{"compound": "4H-SiC", "system": "Ag_{Si} center, 4H polytype, charge -1, spin 1, on the hexagonal site of Si, about C3v symmetry, nucleus: C with 4 Si at 1.88 to 1.89 Å, 2.91 Å from the atom with the most spin, mean of 3 alike", "method": "hybrid DFT (HSE06)", "principal ¹³C hyperfine value (smallest in size) [MHz]": 2.47, "principal ¹³C hyperfine value (middle in size) [MHz]": 2.58, "principal ¹³C hyperfine value (largest in size) [MHz]": 5.80, "core-polarization part of the isotropic ¹³C hyperfine coupling [MHz]": -1.01}
{"compound": "diamond (C)", "system": "Li_{C} center, charge +1, spin 1, about C3v symmetry, nucleus: C with 4 C at 1.52 to 1.56 Å and 1 Li at 2.06 Å, 1.52 Å from the atom with the most spin, mean of 3 alike", "method": "hybrid DFT (HSE06)", "remark": "may be spin-contaminated", "principal ¹³C hyperfine value (smallest in size) [MHz]": -4.44, "principal ¹³C hyperfine value (middle in size) [MHz]": -8.20, "principal ¹³C hyperfine value (largest in size) [MHz]": -8.81, "core-polarization part of the isotropic ¹³C hyperfine coupling [MHz]": 0.12}